Simulation summary

At the one-shot HSE06 on r2SCAN+rVV10 orbitals and geometries level, a free-standing (111) film of 5 cation layers cut from non-polar orthorhombic (Pbcn) Hf0.5Zr0.5O2 (indexed on a 4.9 × 5.7 × 5.2 Å cell, Hf and Zr in alternate planes, bare) (remark: not checked against measurements; it may have no barrier to the lower form; only metastable; the k-mesh can miss a band edge) shows a higher of the two faces' vacuum levels minus the valence band edge energy of 7.78 eV, an ionization energy of the surface with the lower vacuum level of 7.63 eV, a higher-vacuum-level-side electron affinity of 2.33 eV, a χ (surface with lower E_vac) of 2.17 eV and a computed Eg (counting any surface states) of 5.5 eV.